Calculated properties

2H-WS2, F_S, atoms exchanged with reservoirs of the pure elements | HSE06 (remark: not checked against measurements) | formation energy with Fermi level in mid gap: 0.06 eV | most stable charge with Fermi level in mid gap: 0.00 e | formation energy with Fermi level at valence band top (charge +1): -0.55 eV | formation energy with Fermi level at valence band top (charge 0): 0.06 eV | formation energy with Fermi level at valence band top (charge -1): 1.41 eV
InSb-I, Zn_In, atoms exchanged with reservoirs of the pure elements | rev-vdW-DF2 with HSE06 band edges (remark: an unsure finite-size correction; not checked against measurements) | formation energy with Fermi level in mid gap: 0.24 eV | most stable charge with Fermi level in mid gap: -1 e
rhombohedral YOF (R-3m), S on O's site, with the pure elements as reservoirs | r2SCAN with HSE06 band edges (remark: not checked against measurements) | formation energy with Fermi level in mid gap: 4.71 eV | most stable charge with Fermi level in mid gap: 0.00 e
α-SnO (P4/nmm), N_i, atoms exchanged with reservoirs of the pure elements | HSE06 (remark: an unsure finite-size correction; a lower state may be missing; not checked against measurements) | formation energy with Fermi level in mid gap: 2.10 eV | most stable charge with Fermi level in mid gap: -1 e | formation energy with Fermi level at valence band top (charge -1): 2.27 eV
sinoite (Si2ON2), Rh_Si, atoms exchanged with reservoirs of the pure elements | r2SCAN with HSE06 band edges (remark: not converged with the cell's size; not checked against measurements) | formation energy with Fermi level in mid gap: 7.81 eV | most stable charge with Fermi level in mid gap: -1 e
Al7BN8 (Cm), interstitial Zn, an ordered alloy, with the pure elements as reservoirs | r2SCAN with HSE06 band edges (remark: a lower state may be missing; not checked against measurements) | formation energy with Fermi level in mid gap: 3.44 eV | most stable charge with Fermi level in mid gap: 2 e
GeAsSe (Pnna), N_i, atoms exchanged with reservoirs of the pure elements | rev-vdW-DF2 with HSE06 band edges (remark: a lower state may be missing; not checked against measurements) | formation energy with Fermi level in mid gap: 1.72 eV | most stable charge with Fermi level in mid gap: 0.00 e
zinc-blende SiC, P_Si, atoms exchanged with reservoirs of the pure elements | rev-vdW-DF2 with HSE06 band edges (remark: not checked against measurements) | formation energy with Fermi level in mid gap: 0.35 eV | most stable charge with Fermi level in mid gap: 1 e
ordered Sc0.125Al0.875N (Cm), Si_Al, ordered alloy, 4b site with 4 N nearest neighbors at an average distance of 1.89 Å, chemical potentials set to those of the pure elements | r2SCAN with HSE06 band edges (remark: not checked against measurements) | formation energy with Fermi level in mid gap: 0.45 eV | most stable charge with Fermi level in mid gap: 1 e
zinc-blende GaAs (F-43m), H_As, atoms exchanged with reservoirs of the pure elements | r2SCAN with HSE06 band edges (remark: not checked against measurements) | formation energy with Fermi level in mid gap: 3.35 eV | most stable charge with Fermi level in mid gap: 0.00 e
zinc-blende AlAs (F-43m), Ca on Al's site, with the pure elements as reservoirs | rev-vdW-DF2 with HSE06 band edges (remark: not checked against measurements) | formation energy with Fermi level in mid gap: 0.69 eV | most stable charge with Fermi level in mid gap: -1 e
rutile GeO2 (P42/mnm), In on Ge's site, with the pure elements as reservoirs | rev-vdW-DF2 with HSE06 band edges (remark: not checked against measurements) | formation energy with Fermi level in mid gap: 2.54 eV | most stable charge with Fermi level in mid gap: -1 e